single Y atom on unsupported 1H-phase WS2 monolayer with one W atom removed; HSE06+rVV10 on r²SCAN+rVV10 geometries (remark: the same calculation in r2SCAN+rVV10 missed its lab check); binding energy at the global-minimum site with respect to the free atom, positive if bound: 11.15 eV; transition-state energy for penetration relative to the free atom: -7.21 eV; most favourable site energy, adatom on the perfect sheet taken as zero: -9.31 eV; ΔE_TS for passing through the sheet (ref. adatom on pristine sheet): -5.37 eV
otherwise H-terminated Si(001)-(2×1), reaction SiH2CH3* + H* → SiH2* + CH4(g) (elimination from an adsorbed fragment; the group's CH3 leaves with the other site's H) at the two atoms of one dimer (Si-SiH2CH3 and Si-H), 2.36 nm² simulation cell; RPBE//r²SCAN+rVV10 (remark: not checked against measurements); reaction energy to separated products at the most favorable site found: 0.82 eV